{"compound": "orthorhombic Bi₂CaSrCs₂", "space_group": "Pmc2₁, no. 26", "method": "r²SCAN+rVV10", "magnetic moment per atom [μB per atom]": 0.0}
{"compound": "triclinic Cu₂Si₂O₅", "space_group": "P1̄, no. 2", "method": "r2SCAN", "magnetic moment per atom [μB per atom]": 0.0}